First-principles data

formula; symmetry; functional; remark; excess enthalpy over a mechanical mixture of Fm3̄m NaCl and Fm3̄m NaBr [meV atom⁻¹]
Na4BrCl3; Pm-3m; r2SCAN; doubtful: the differences between the cells may be largely numerical noise or rounding; 8.334